Crystal; Space group; System; Method; Remark; Result
YScCu; I4mm; neutral Y-on-Cu antisite, 27-atom cell, from the pure elements; DFT-HSE06; doubtful: it includes the strain energy of another functional's geometry; formation energy 2.08 eV
Sc3TaNb2C6; C2/m; -; DFT-r2SCAN; -; "lattice constant a 5.541 Å; lattice constant b 9.597 Å; lattice constant c 5.615 Å"
Hg2Zn5Se7; Imm2, #44; -; DFT-HSE06; -; "theoretical widest gap near the Fermi level 1.377 eV; theoretical gap between filled and empty levels 1.377 eV"
BaPt4Si4; -; (100) slab, film thickness ~13 Å, plane indexed on the ordered lattice, Ir replacing the outermost Pt atoms; mBEEF; doubtful; density of states within about 0.2 eV of the Fermi level 0.321 states/eV per atom
TaWMo; -; (100) slab, ~13 Å thick, outermost Mo replaced by Ti; HSEsol+SOC; -; theoretical band gap 0.00 eV
TiSiSb; P4/nmm, #129; -; SOGGA; -; density of states within about 0.2 eV of the Fermi level 0.463 states/eV per atom
La3Y2Se6; C2/m; S substituting for Se (next to 3 Y), 1 in 18; r2SCAN+D3(BJ); -; density of states within about 0.4 eV of the Fermi level 0.329 states/eV per atom
ordered W0.25Mo0.75S0.5Te1.5; Imm2, #44; neutral native W interstitial (W_i), 24-atom supercell, referenced to the pure elements; DFT-HSE06; doubtful: it includes the strain energy of another functional's geometry; formation energy 4.29 eV